Simulation summary

formula	symmetry	system	method	result
rutile germanium(IV) oxide	-	-	DFT-r2SCAN	shortest Ge–O distance around Ge (×4) 1.89 Å; force constant k of the Ge–O stretch (4 nearest O atoms) 8.7 eV/Å²; germanium–oxygen separation for the 5th to 6th closest neighbouring oxygen atoms 1.91 Å; Ge–O stretching force constant for the 5th to 6th nearest O atoms 6.1 eV/Å²
ZnInGaO4	R3m	Ge on Ga's site, ordered model, charge +1	DFT-r2SCAN	shortest Ge–O distance around Ge (×3) 1.84 Å; force constant k of the Ge–O stretch (3 nearest O atoms) 12.5 eV/Å²; separation between germanium and its 4th closest neighboring oxygen atom 1.89 Å; spring constant along the line from germanium to the 4th closest oxygen atom 8.3 eV/Å²; separation between germanium and its 5th closest neighboring oxygen atom 1.91 Å; spring constant along the line from germanium to the 5th closest oxygen atom 7.6 eV/Å²
B4 zinc monoxide	-	Ge-on-Zn substitution (Ge$_{Zn}$), charge state +2	DFT-PBEsol	shortest Ge–O distance around Ge (×4) 1.82 Å; force constant k of the Ge–O stretch (4 nearest O atoms) 15.9 eV/Å²